First-principles data

Cl2 Ni2 O3 Te1 (P21/m, No. 11) by r²SCAN+U+rVV10 → formation energy -1.1 eV per atom
Co3 Mn1 Nb2 (P63/mmc, No. 194) by DFT (r2SCAN) → formation energy -0.1 eV per atom
Ag7 Cd4 Ge4 S16 Sn1 (P1, No. 1) by r²SCANh → formation energy -0.4 eV per atom
Fe1 Ga1 Mg1 O4 (Imma, No. 74) by hybrid DFT (HSE06) → formation energy -2.2 eV per atom
Ba3 Mg8 O32 P8 Sb1 (P-1, No. 2) by r²SCAN0 → formation energy -2.9 eV per atom
ordered Mg0.5Hg0.25Zn0.25Se (I-42m, No. 121) by hybrid DFT (HSE06) → formation energy -1.0 eV per atom
clinopyroxene NaInGe2O6 by DFT (r2SCAN) → formation energy -1.9 eV per atom
Ge4 Ta1 Zr4 (P41, No. 76) by DFT (r2SCAN) → formation energy -0.8 eV per atom
Ta1 Tc1 (Pm-3m, No. 221) by DFT (r2SCAN) → formation energy -0.6 eV per atom
Ba1 O3 (Aea2, No. 41) by DFT (r2SCAN) → formation energy -1.5 eV per atom
O16 Si1 Zn15 (Cm, No. 8) by B3LYP → formation energy -1.7 eV per atom
K1 Na1 Te1 (Pnma, No. 62) by HSE06+D3 → formation energy -1.2 eV per atom
Ba1 Pt2 S3 (P41212, No. 92) by hybrid DFT (HSE06) → formation energy -1.2 eV per atom
antiperovskite Cr3GaN (Pm-3m, No. 221) by DFT (PBEsol) → formation energy -0.4 eV per atom
Mn3 Ru2 Si3 (P63/mcm, No. 193) by DFT (r2SCAN) → formation energy -0.4 eV per atom
ordered Ba0.875Sr0.125PtTeO6 (P312, No. 149) by r²SCANh → formation energy -1.6 eV per atom
O7 Sc2 Ti2 (I-4, No. 82) by r²SCAN+rVV10 → formation energy -3.6 eV per atom
ordered TbSe0.5S0.5 (R3m, No. 160) by DFT (r2SCAN) → formation energy -2.2 eV per atom
Al1 Cd1 Sb1 Te1 (R3m, No. 160) by r²SCAN+rVV10 → formation energy -0.4 eV per atom
B2 Cr1 Mn1 (Amm2, No. 38) by DFT (r2SCAN) → formation energy -0.4 eV per atom
Ag2 Cd1 S3 Si1 Te1 (Cm, No. 8) by DFT (r2SCAN) → formation energy -0.5 eV per atom
ZrNi4Pd (F-43m) by DFT (r2SCAN) → formation energy -0.4 eV per atom
tetragonal silver thiogallate by DFT (PBEsol) → formation energy -0.5 eV per atom [experiment: formation enthalpy -302.8 kJ/mol, or -0.7846 eV/atom (298 K, EMF)]
C1 In2 Ir2 Ni4 (P4/mmm, No. 123) by DFT (r2SCAN) → formation energy -0.1 eV per atom